PBEsol on HSE06 geometries predicts that As on N's site next to Mn on Ga's site in wurtzite GaN in P63mc (charge 0, spin 2, about C3v symmetry, nucleus: Ga with 4 N at 1.94 to 2.01 Å, 4.55 Å from the atom with the most spin) has a ⁶⁹Ga quadrupole coupling constant of 13.8 MHz and a local spin population from Voronoi analysis of 0.001 electrons.
r2SCAN on HSE06 geometries predicts that Li on Ga's site next to interstitial Li in beta-Ga2O3 in C2/m (charge 0, spin 1/2, on the Ga site with 4 O at a mean 1.84 Å, about C1 symmetry, nucleus: Ga with 6 O at 1.93 to 2.06 Å, 2.0 Å from the atom with the most spin) (remark: a lower, rearranged state exists) has a ⁶⁹Ga quadrupole coupling constant of 11.4 MHz and a local spin population from Voronoi analysis of -0.007 electrons.